Simulation summary

DFT-r2SCAN predicts that orthorhombic CaPd3Ga5 in Cmcm has a closest Pd–Ga contact distance of 2.47 angstrom, a Ga–Ga nearest-neighbor distance of 2.52 angstrom and a closest Ca–Pd contact distance of 3.26 angstrom.

DFT-r2SCAN predicts that orthorhombic ScNiAl3 in Pnma has a closest Ni–Al contact distance of 2.34 angstrom and a closest Sc–Ni contact distance of 2.94 angstrom.

DFT-r2SCAN predicts that orthorhombic RbLi2Be2H7 in Pnma has a closest Be–H contact distance of 1.41 angstrom, a closest Li–H contact distance of 1.81 angstrom and a closest Rb–H contact distance of 2.81 angstrom.

DFT-r2SCAN predicts that monoclinic Tl3Cu4USe6 in P2_1/c has a closest Cu–Se contact distance of 2.43 angstrom, a closest U–Se contact distance of 2.75 angstrom and a closest Tl–Se contact distance of 3.03 angstrom.